Within DFT (PBEsol), tetragonal TaOsRh2 (P4/mmm, #123) (remark: doubtful: differences from other cells or methods may come from unequal k-meshes, smearings or other settings) is found to have an elastic stiffness coefficient c44 of 222.1 GPa. Within optB86b-vdW, rhombohedral La2InFeO6 (R-3, #148) (remark: not the ground state; doubtful: it includes the strain energy of another functional's geometry) is found to have a formation energy per atom of -2.63 eV per atom.